| formula | symmetry | functional | remark | result |
|---|---|---|---|---|
| Pm-3m LaCd(100) on P63mc InN(10-10) | - | r2SCAN+rVV10 | - | shortest interfacial contact distance 2.50 Å; interface dipole barrier -1.43 eV |
| Fm-3m Cu(100) on I41/a CaWO4(101), fit 3 | - | r2SCAN+rVV10 with HSE06 band edges | this method failed a lab check: a barrier's change between two metals on one substrate | n-type Schottky barrier height 1.71 eV; p-type Schottky barrier height 3.87 eV |
| NbPt electrode on HfSiO4 | - | DFT-r2SCAN | a learned potential made the glass | vacuum WF of the gate electrode with the dielectric removed 4.08 eV; unrelaxed work of separation 1.70 J/m2 |
| Hf4GaC2 | Cmcm | DFT-r2SCAN | - | E_form -0.83 eV/atom |